formula, case, theory, remark, "passivation reaction energy, atom exchange with N2 and H2 molecules, negative for an exothermic reaction, with the Fermi level at mid-gap of amorphous InGaZnO4 [eV]", "ΔE for passivation by NH3 with H2 released, negative if exothermic, EF at mid-gap of a-InGaZnO4 [eV]"
near-interfacial (V_O + NH) defect in a-SiO2/a-InGaZnO4 heterostructure model 2, "d_int = 5.7 Å (in a-SiO2, from interface #1)", r²SCAN, one site in one model; not checked against measurements, -2.48, -1.49